Computed values

With RPBE//rev-vdW-DF2, we obtain for the reaction RuO(cymene)* → Ru(cymene)* + O* on Ru(10-15) (cymene: p-cymene) (remark: a bond is so stretched that an adsorbate may be little more than its pieces; the barrier may be far too high, as the path may not begin at the reactant's lowest pose) an activation barrier from the adsorbed reactant of 0.45 eV.